{"compound": "wurtzite BeO", "system": "complex formed by a boron-on-beryllium substitution and a boron-on-beryllium substitution (BBe–BBe)", "method": "r²SCAN", "E_bind (positive if bound) for B_{Be}[+1] + B_{Be}[+1] ⇌ (B_{Be}–B_{Be})[+2] [eV]": -0.79, "E_bind (positive if bound) for B_{Be}[-1] + B_{Be}[+1] ⇌ (B_{Be}–B_{Be})[0] [eV]": 1.98, "E_bind (positive if bound) for B_{Be}[-1] + B_{Be}[0] ⇌ (B_{Be}–B_{Be})[-1] [eV]": 2.57, "E_bind (positive if bound) for B_{Be}[-1] + B_{Be}[-1] ⇌ (B_{Be}–B_{Be})[-2] [eV]": 1.55}
{"compound": "SrGe2P2", "space_group": "P42mc", "system": "P vacancy", "method": "r2SCAN with HSE06 band edges", "0–0 transition energy for electron capture starting from charge state +1 [eV]": 0.59, "Franck-Condon shift d_FC for capture of an electron by a center of charge +1 [eV]": 0.25, "average phonon energy for electron capture in charge state +1 [meV]": 19, "lower bound on the Huang–Rhys factor S for electron capture in charge state +1": 13.6, "classical barrier for electron capture by multiphonon emission at a center of charge +1 [eV]": 0.11, "luminescence band maximum for radiative capture of an electron by the defect with charge +1 [eV]": 0.34}